DFT results

Sb₂AsSe₂ in C2/m
functional: r2SCAN+rVV10
shear modulus: 20 GPa
Young's modulus: 49 GPa

monoclinic ZrO₂
functional: DFT-r2SCAN
shear modulus: 92 GPa
Young's modulus: 237 GPa
experiment: shear modulus 97 GPa (baddeleyite), Young's modulus 240 GPa (monoclinic, ceramic)